1. Si(CH3)(CHCH2) adsorbed on Al/Cu-terminated θ-CuAl2(101): rev-vdW-DF2 (remark: this method missed its lab check; the surface itself rearranges) formation energy relative to CH$_{4}$(g), SiH$_{4}$(g) and H$_{2}$(g) 2.28 eV
2. SiHCl$_{3}$ adsorption on the Ru/Si-terminated CsCl-type RuSi(110) surface bearing 7.2 Cl per nm², 0.97 nm² cell: rev-vdW-DF2 (remark: this method missed its lab check on clean surfaces; an adsorbed state may be short-lived; it may split as it lands; it binds differently on the clean surface) change in adsorption energy relative to the clean surface (positive = weaker binding) 0.01 eV